a parallel bilayer of GaSe-type AlS on H-MoTe2 midway between AbA BccB and AbA CaaC stacking, sites lettered from the bottom, anions in capitals, strained to a common lattice
functional: LDA
remark: not checked against measurements
energy relative to AbA BccB stacking: 20.40 meV per unit cell
van der Waals gap (distance between facing atomic planes): 3.381 Å
electrostatic potential offset between vacuum plateaus (top minus bottom): 39.7 mV

parallel bilayer of GaS on H-MoTe2 with its upper layer shifted 1/6 of the cell's long diagonal from AbA AbbA stacking, sites lettered from the bottom, anions in capitals, strained to a common lattice, AbA BccB is at 1/3
functional: r²SCAN+rVV10
remark: not checked against measurements
energy relative to AbA BccB stacking: 45.46 meV per unit cell
van der Waals gap (distance between facing atomic planes): 3.760 Å
electrostatic potential offset between vacuum plateaus (top minus bottom): 23.9 mV